compound & symmetry & system & method & lowest zone-center optical phonon frequency (negative if imaginary) [cm⁻¹] \\
\hline
ordered PbS0.5Se0.5 & I4_1/amd & at 2 GPa & WC & 37.01 \\
Mo2TiS5Se & Cm & on the lattice of Hf2TiS5Se & rVV10 & -25.67 \\